Calculated properties

Crystal; Symmetry; Case; Theory; Remark; Result
hexagonal La2O3(0001) hydroxylated to 10.0 OH groups/nm²; -; "Cl atom (in Cl3Si; bonded to Si; one of 3 alike) of reacted SiCl4 (split into Cl3Si (on O) and Cl (on La)), coverage 0.83 per nm²"; r²SCAN ΔSCF on r²SCAN+rVV10 geometries; "its lab check passed, but had no case like this; one of several forms of this termination; the surface is metastable, as it has a lower form; other products may be lower; a little less sure, as it converged slowly"; core-level Cl 2p3/2 binding energy (from the vacuum level of the adsorbate-free surface, calibrated to one measured line) 203.81 eV
near-surface Cl diffusion into the Si-terminated (112) slab of tetragonal WSi2; -; 1.2 Cl atoms/nm², from its most stable site on the surface to that 2.15 to 4.3 Å deep; r²SCAN+rVV10 on rescaled rev-vdW-DF2 geometries; "not checked against measurements; the saddle leads to a state with a displaced host atom"; overall barrier (without zero-point energy) 10.76 eV
F diffusion along the Σ7 (321)[-111] symmetric tilt grain boundary in bcc Mo; -; -; DFT-PBEsol; the same calculation in r2SCAN missed its lab check; "energy of the substitutional F above the most stable state of F there 0.88 eV; energy of the interstitial F above the most stable state of F there 0.00 eV"
AlN(0001) covered with H; -; neutral P atom on N's site, H on three top atoms in four, 1.00 nm² cell; r²SCAN+rVV10; "includes a rearrangement of the surface; charges from the smooth valence density"; Bader charge of the P atom (in the second atomic layer) -2.15 e
oxygen-vacancy–hydrogen complex near the interface of an amorphous ZrO2 film on amorphous Al2O3; -; 5.2 Å into the amorphous Al2O3 from interface 1; DFT-HSE06; "one site in one model; a nearby site is lower; a lower state of another sort isn't counted; a lower structure may be missing; the passivant doesn't stay bonded at the defect; includes a wider rearrangement of the stack; its depth differs with its charge; not checked against measurements"; "binding energy (positive if bound) relative to a free H atom (Fermi level at the VBM of amorphous ZrO2) 6.79 eV; binding energy (positive if bound) relative to a free H atom (Fermi level at mid-gap of amorphous ZrO2) 4.25 eV"
monoclinic ZrO2(-111) hydroxylated to 4.5 bridged OH groups/nm²; -; Al atom (bonded to 2 C and Cl, and to 2 O of the surface) of intact adsorbed AlMe2Cl, coverage 0.75 per nm²; r²SCAN on r²SCAN+rVV10 geometries; "partly dissociated, with a bond stretched by over 18%; a bond of the surface opens"; "Bader charge of Al (ground state) 2.37 e; Bader charge of Al (with the core hole, counting its charge) 2.52 e; adsorbate's gain of Bader electrons with the core hole (which overstates the charge transfer) 0.26"
AlN; -; gallium-germanium pair (Ga_Al–Ge_Al), charge 0, spin 1/2, about Cs symmetry; r²SCAN on HSE06 geometries; this charge is never the stable one; "net spin on all the Al atoms 0.17 electrons; net spin on all the Ga atoms 0.00 electrons; net spin on all the Ge atoms 0.27 electrons; net spin on all the N atoms 0.56 electrons"
SiHOC(CH3)(CHC(CH3)(O)) on Pt(111); -; -; rev-vdW-DF2; this method missed its lab check; formation energy (against CH4(g), H2O(g), SiH4(g) and H2(g)) 1.83 eV
Si(100)-(2×1) with every dimer capped by one OH and one H, the OH groups aligned on one side of the row; -; "F atom (bonded to Ta; F-Ta 1.90 Å; one of 4 alike) of intact adsorbed TaF5, coverage 0.85 per nm²"; HSE06 ΔSCF on r²SCAN+rVV10 geometries; "its lab check passed, but had no case like this; the surface is metastable, as it has a lower form"; core-level F 1s binding energy (from the vacuum level of the adsorbate-free surface, calibrated to one measured line) 689.86 eV
α-Al2O3; -; zirconium-hydrogen pair (Zr_Al–H_i), charge +1, spin 1/2, about C1 symmetry, nucleus: O with 1 H at 1.59 Å and 4 Al at 1.90 to 2.04 Å, 1.59 Å from the atom with the most spin; DFT-HSE06; this charge is never the stable one; net p spin on the atom (in its PAW sphere) 0.129 electrons
a shorted capacitor of tetragonal (P4mm) BaTiO3 (001) between Pt(001) electrodes; -; 17 cation planes thick, ending in BaO, fcc Pt strained to fit the film, abrupt single-domain model, with Sr in place of all the outermost cations at its top interface, polarized away from the top interface; PBEsol on r²SCAN+rVV10 geometries; not checked against measurements; out-of-plane electric field in the film (negative if it opposes the polarization) 0.7 MV/cm
thermal atomic layer deposition of TiN from Ti(CH3)Cl3 followed by NH3 on the mixed N/Ti-terminated TiN(100) surface; -; doses: 10 Pa for 2 s then 100 Pa for 10 s, with 5 s purges; a mean-field microkinetic model on r²SCAN+rVV10//rev-vdW-DF2 (worse than guessing on published processes); "this model missed its lab check; the model lacks some of a nitride's states, so a lack of growth may be false; growth from the precursor alone may be false; the model has no sink for the precursor's carbon, so any that stays limits growth; no growth of TiN; that may be false, as this functional puts deposition too far uphill"; "net N growth per cycle (400 °C) 0.0055 atoms/nm²; net Ti growth per cycle (400 °C) 0.0055 atoms/nm²"
unpassivated (001) face of β-Mo2N; -; ordered monolayer of the carboxylic acid C9H18O2 (R-COOH → RCOO* + ½ H2, R = octyl), 5.54 molecules per nm², 1 per cell; rev-vdW-DF2; r2SCAN+rVV10's magnetism here may be an artefact; "number of gauche bonds in the tails 0 per cell; mean number of bonds to the surface 2 per molecule; mean bond length from the molecule's O to the surface's Mo 2.10 Å"
amorphous multicomponent oxide with In, Ga and Zn cations in a mole ratio of 1:1:4; -; "O atom (bonded to 4 Zn; 3.07 Å from the defect) at an O vacancy holding one H (charge -1; as H on metal; the missing O was bonded to 1 Ga and 2 Zn; nearest metals Zn at 1.4 Å, Ga at 1.8 Å, Zn at 2.0 Å, Zn at 3.4 Å and In at 3.6 Å)"; DFT-r2SCAN; "such values missed their lab check; a learned potential made the glass; it may ionize in a larger cell; metals trap two of the electrons, and in HSE06 such forms are almost never as stable as charge +1"; "quadrupole coupling C_Q of ¹⁷O 2.36 MHz; field-gradient asymmetry η 0.81"
gas-phase oxidative addition TaHCp2 + N2H4 → TaH(NH2)2Cp2; -; -; r²SCAN-D4//ωB97X-D3(BJ); "the same calculation in ωB97M-V missed its lab check on activation energies; strong spin-orbit coupling is left out"; transition-state enthalpy at 298 K (relative to the separated reactants, triplet path, step 1 of 2) 74.4 kJ/mol
GaN; P63mc; interstitial Be atom at a perfect basal ⟨a⟩ screw dislocation, Burgers vector 1/3⟨11-20⟩, line along ⟨11-20⟩, core structure: shuffle set, in the middle of a six-membered ring, one defect per 12.7 Å of line; HSE06 on r²SCAN geometries; "the same calculation in r2SCAN missed its lab check in Si; the core shifts or is rebuilt, so it depends on the defects' spacing"; "binding energy to the dislocation (positive if they attract, Fermi level 0.16 eV above the valence band) 2.31 eV; binding energy to the dislocation (positive if they attract, Fermi level 2.98 eV above the valence band) 4.28 eV"